Formula	Space group	Functional	Theoretical E_g (with SOC) [eV]
Ba3AuO	C2/m	r2SCAN+rVV10	0.00
Sc6Pd5Sn	Cmmm	r²SCAN	0.00
SrAu2InAl	P4/nmm	r²SCAN	0.00
Zr10AuBi6	P-31m	r²SCAN	0.00
Zr2Pt9Bi	P4/mmm	r²SCAN	0.00
Y4SnTe4	C2/m	r2SCAN+rVV10	0.00
Ca4InSn2	R-3m	r²SCAN	0.00
CaRhSn	P-62m	r²SCAN	0.00